Simulation summary

With rev-vdW-DF2//r2SCAN+rVV10, we obtain for the reaction [C6H5N]H* + Al(iBu)3 → [C6H5N]Al(iBu)2* + isobutane (Al(iBu)3 = triisobutylaluminium) at a full inhibitor layer of aniline (bound by aniline → C6H6N* + ½ H2; 5.4 per nm²) on bare Cu(111) surface (slab cell with a surface area of 1.48 nm²) (remark: not checked against measurements; a lower path may exist; from a constrained structure, not a true saddle) a transition-state energy referenced to the reactants at infinite separation of 6.01 eV and a surface reaction barrier starting from the adsorbed state of 6.64 eV. Calculations on the reaction [C6H5N]H* + Ta(NtBu)(NMe2)3 → [C6H5N]Ta(NtBu)(NMe2)2* + HNMe2 (Ta(NtBu)(NMe2)3 = (tert-butylimido)tris(dimethylamido)tantalum) at a full inhibitor layer of aniline (bound by aniline → C6H6N* + ½ H2; 2.7 per nm²) on bare W(110) surface (slab cell with a surface area of 1.48 nm²) with rev-vdW-DF2//r2SCAN+rVV10 (remark: not checked against measurements) yield a transition-state energy referenced to the reactants at infinite separation of 0.53 eV, a surface reaction barrier starting from the adsorbed state of 1.37 eV, a reaction energy to the adsorbed products, relative to the separated reactants of -0.25 eV and a ΔE, separated reactants → separated products of -0.37 eV. With rev-vdW-DF2//r2SCAN+rVV10, we obtain for the reaction Si-H* + Ru(PhEt)(Et-chd) → Si-Ru(PhEt)(Et-chd·H)* (Ru(PhEt)(Et-chd) = (1-ethyl-1,4-cyclohexadiene)(ethylbenzene)ruthenium) on 4H-SiC(0001):H (one Si–H bond per topmost Si) (slab cell with a surface area of 0.98 nm²) (remark: r2SCAN+rVV10 missed its lab check on barriers; a lower path may exist; its electronic state is in doubt; on the hexagonally stacked one of this polytype's two terraces; the path was followed in a higher electronic state; the saddle may be that of another motion) a transition-state energy referenced to the reactants at infinite separation of 2.34 eV. Calculations on the reaction Ru(tmm)(CO)3 → Ru(tmm)(CO)2* + CO* (Ru(tmm)(CO)3 = tricarbonyl(trimethylenemethane)ruthenium) at a full inhibitor layer of pinacolborane (bound by HBpin → BC6H12O2* + ½ H2; 2.5 per nm²) on bare Ru(0001) surface (slab cell with a surface area of 1.57 nm²) with rev-vdW-DF2//r2SCAN+rVV10 (remark: not checked against measurements; the inhibitors move aside, over an unknown barrier; the top may be a constrained point on the way into the layer) yield a transition-state energy referenced to the reactants at infinite separation of 3.03 eV and a transition-state destabilization by the inhibitor (positive if raised), inhibited minus uninhibited surface at their respective best sites of 6.37 eV. Calculations on the reaction O-H* + Hf(NMe2)4 → O-Hf(NMe2)3* + HNMe2 (Hf(NMe2)4 = tetrakis(dimethylamido)hafnium) at a full inhibitor layer of p-toluidine (bound by toluidine + OH* → C7H8N* + H2O; 4.2 per nm²), less one molecule per cell, on a-HfO2 with an OH site density of 6.7 sites/nm² (slab cell with a surface area of 1.19 nm²) with r2SCAN+rVV10 (remark: not checked against measurements; from a constrained structure, not a true saddle; one patch of a glass that a learned potential made) yield a transition-state energy referenced to the reactants at infinite separation of 1.91 eV, a surface reaction barrier starting from the adsorbed state of 2.85 eV and a transition-state destabilization by the inhibitor (positive if raised), inhibited minus uninhibited surface at their respective best sites of 3.96 eV. Calculations on the reaction O-[C3H9Si]* + GaCl3 → O-GaCl2* + [C3H9Si]Cl at a full inhibitor layer of (dimethylamino)trimethylsilane (bound by SiMe3(NMe2) + H* → SiC3H9* + C2H7N; 2.8 per nm²) on a-SiO2 with an OH site density of 4.1 sites/nm² (slab cell with a surface area of 1.45 nm²) with rev-vdW-DF2//r2SCAN+rVV10 (remark: not checked against measurements; one patch of a glass that a learned potential made; the slab has a lower form) yield a transition-state energy referenced to the reactants at infinite separation of 1.03 eV, a surface reaction barrier starting from the adsorbed state of 1.57 eV, a reaction energy to the adsorbed products, relative to the separated reactants of 0.15 eV and a ΔE, separated reactants → separated products of 0.09 eV. Calculations on the reaction Ru(EtCp)2 → C14H17Ru* + H* (by C-H scission, on the surface's metal atoms; Ru(EtCp)2 = bis(ethylcyclopentadienyl)ruthenium) at a full inhibitor layer of 1-octanethiol (bound by OctSH → C8H17S* + ½ H2; 5.6 per nm²), less one molecule per cell, on clean (100)-oriented TiN surface (slab cell with a surface area of 1.78 nm²) with optB88-vdW//r2SCAN+rVV10 (remark: not checked against measurements; from a constrained structure, not a true saddle; the reference layer relaxed to a lower form) yield a transition-state energy referenced to the reactants at infinite separation of 2.37 eV, a surface reaction barrier starting from the adsorbed state of 3.16 eV and a transition-state destabilization by the inhibitor (positive if raised), inhibited minus uninhibited surface at their respective best sites of 2.16 eV. Calculations on the reaction [C2H5O]* + MoO2Cl2 → Cl* + [C2H5O]MoO2Cl at a full inhibitor layer of ethanol (bound by EtOH + OH* → C2H5O* + H2O; 3.4 per nm²), less one molecule per cell, on amorphous MoO3 with 4.1 OH/nm² (model of the native oxide on Mo) (slab cell with a surface area of 1.46 nm²) with HSE06-D3(BJ)//r2SCAN+rVV10 (remark: not checked against measurements; from a constrained structure, not a true saddle; one patch of a glass that a learned potential made; the constraint may raise the top; the products lie above the transition state) yield a transition-state energy referenced to the reactants at infinite separation of -0.29 eV. With optB88-vdW//r2SCAN+rVV10, we obtain for the reaction Mo(CO)6 → Mo(CO)5* + CO* at a full inhibitor layer of iodoethane (bound by EtI → C2H5* + I*; 2.6 per nm²), less one molecule per cell, on bare Mo(110) surface (slab cell with a surface area of 1.54 nm²) (remark: not checked against measurements; from a constrained structure, not a true saddle; other bonds change too; the inhibitors move aside, over an unknown barrier; the top is only an upper limit; the top may be a constrained point on the way into the layer) a transition-state energy referenced to the reactants at infinite separation of -1.16 eV and a transition-state destabilization by the inhibitor (positive if raised), inhibited minus uninhibited surface at their respective best sites of 3.16 eV. With r2SCAN+rVV10, we obtain for the reaction MoCl5 → MoCl4* + Cl* at a full inhibitor layer of butanethiol (bound by BuSH → C4H9S* + ½ H2; 5.4 per nm²) on bare Pt(111) (1.67 nm² cell) (remark: not checked against measurements; an unconfirmed saddle; includes a rearrangement of the surface; the inhibitors move aside, over an unknown barrier) a transition-state energy referenced to the reactants at infinite separation of 0.60 eV and a transition-state destabilization by the inhibitor (positive if raised), inhibited minus uninhibited surface at their respective best sites of 3.71 eV. Calculations on the reaction Ru(tmm)(CO)3 → Ru(tmm)(CO)2* + CO (Ru(tmm)(CO)3 = tricarbonyl(trimethylenemethane)ruthenium) at a full inhibitor layer of aniline (bound by aniline → aniline*; 0.9 per nm²) on amorphous Al2O3 bearing 7.2 fluorine atoms per square nanometer (slab cell with a surface area of 1.11 nm²) with optB88-vdW//r2SCAN+rVV10 (remark: not checked against measurements; an unconfirmed saddle; one patch of a glass that a learned potential made; the slab has a lower form) yield a transition-state energy referenced to the reactants at infinite separation of 0.92 eV, a surface reaction barrier starting from the adsorbed state of 1.80 eV and a transition-state destabilization by the inhibitor (positive if raised), inhibited minus uninhibited surface at their respective best sites of 0.55 eV. With HSE06-D3(BJ)//r2SCAN+rVV10, we obtain for the reaction Ru(EtCp)* + H2 → RuH(EtCp)* + H* (with that H on an atom that held the fragment) on β-Si3N4(0001) with 6.0 OH and 6.0 NH per nm², carrying the product of O-H* + Ru(EtCp)(dmpd) → O-Ru(EtCp)* + Hdmpd (slab cell with a surface area of 1.50 nm²) (remark: not checked against measurements; the reference surface relaxed to a lower form; the slab has a lower form) a transition-state energy referenced to the reactants at infinite separation of 0.71 eV and a reaction energy to the adsorbed products, relative to the separated reactants of -0.03 eV. With rev-vdW-DF2//r2SCAN+rVV10, we obtain for the reaction Hf(NMe2)4 → Hf(NMe2)3* + NMe2* (Hf(NMe2)4 = tetrakis(dimethylamido)hafnium) at a full inhibitor layer of (dimethylamino)trimethylsilane (bound by SiMe3(NMe2) → SiC5H14N* + ½ H2; 2.0 per nm²) on bare Rh(111) surface (slab cell with a surface area of 0.99 nm²) (remark: not checked against measurements; a surface atom is drawn up, over an unknown barrier; from a constrained structure, not a true saddle; its electronic state is in doubt; r2SCAN+rVV10's magnetism here may be an artefact) a transition-state energy referenced to the reactants at infinite separation of 3.17 eV, a surface reaction barrier starting from the adsorbed state of 4.04 eV and a transition-state destabilization by the inhibitor (positive if raised), inhibited minus uninhibited surface at their respective best sites of 5.67 eV. Calculations on the reaction O-H* + Ru(EtCp)2 → O-Ru(EtCp)* + EtCpH (Ru(EtCp)2 = bis(ethylcyclopentadienyl)ruthenium) at a full inhibitor layer of (dimethylamino)trimethylsilane (bound by SiMe3(NMe2) + H* → SiC3H9* + C2H7N; 2.8 per nm²), less one molecule per cell, on hydroxylated wurtzite ZnO(0001) (5.6 bridging OH/nm²) (slab cell with a surface area of 1.44 nm²) with HSE06-D3(BJ)//r2SCAN+rVV10 (remark: not checked against measurements; an unconfirmed saddle; the polar slab has an unscreened field) yield a transition-state energy referenced to the reactants at infinite separation of 1.69 eV, a surface reaction barrier starting from the adsorbed state of 2.77 eV and a transition-state destabilization by the inhibitor (positive if raised), inhibited minus uninhibited surface at their respective best sites of 0.71 eV. With HSE06-D3(BJ)//r2SCAN+rVV10, we obtain for the reaction O-H* + MoCl5 → O-MoCl4* + HCl on Si0.5Ge0.5(100), with OH on each dimer's Si and H on its Ge, on alternate sides of the row (1.22 nm² cell) (remark: r2SCAN+rVV10 missed its lab check on barriers; one random arrangement of the alloy) a transition-state energy referenced to the reactants at infinite separation of -1.12 eV. Calculations on the reaction MoCl5 → MoCl4* + Cl* at a full inhibitor layer of butanal (bound by butanal → C4H7O* + ½ H2; 6.1 per nm²) on bare Co(0001) surface (slab cell with a surface area of 1.47 nm²) with optB88-vdW//r2SCAN+rVV10 (remark: not checked against measurements; an unconfirmed saddle; the inhibitors move aside, over an unknown barrier) yield a transition-state energy referenced to the reactants at infinite separation of 1.20 eV.